{"formula": "HfO2: monoclinic HfO2 with 2 N and 1 Si added, and 1 Hf and 1 O removed, structure 8ef836", "xc": "Our DFT code (PBEsol)", "relative energy (starting structure = 0) [eV]": -0.80}
{"formula": "Na3VO4", "sg": "Fmm2", "case": "no spin", "xc": "r2SCAN+U", "calculated bandgap [eV]": 3.95}
{"formula": "Ba2MgF6", "sg": "I4/mmm, No. 139", "xc": "a learned potential, on slabs that it relaxed and DFT didn't", "⟨γ⟩_Wulff (MLIP-relaxed slabs, not DFT-relaxed) [J m-2]": 0.59, "area fraction of the dominant facet family in the Wulff shape (MLIP-relaxed slabs, no DFT relaxation) [%]": 83, "equilibrium crystal shape (ECS) flatness (slabs relaxed by ML potential, not DFT)": 1.02, "equilibrium morphology elongation (slabs optimised with an ML potential, not with DFT)": 1, "Wulff particle sphericity Ψ (surface slabs relaxed by a machine-learning force field, not DFT)": 0.90}
{"formula": "Si: silicon with 1 C and 1 Si added, in charge state +2, structure 4783ab", "xc": "Our DFT code (PBEsol)", "relative energy (starting structure = 0) [eV]": 0.03}
{"formula": "Ge with an initial Ga concentration of 3.2×10²⁰ cm⁻³ to a depth of 31 nm and a bulk P concentration of 1×10¹⁷ cm⁻³ after 2.8 s of diffusion at 800 °C", "xc": "VASP (PBE)", "surface concentration of electrically active dopant [10¹⁹ cm⁻³]": 29.0}
{"formula": "NaNiCoO4", "sg": "P2/m", "xc": "DFT (r2SCAN)", "average volume per atom [Å^3/atom]": 10.5}
{"formula": "niobium-doped WS2 containing 5 mol% MoS2, with a dopant concentration of 10^20.25 cm⁻³, grown at 900 °C and anion share 0.7", "xc": "VASP (PBEsol)", "remark": "an upper limit", "base-10 logarithm of the compensating charge per cubic centimeter": 12}
{"formula": "Mg2Zr3", "sg": "P-3m1", "case": "(0001) surface", "xc": "r2SCAN+rVV10", "specific surface energy [J m-2]": 0.96}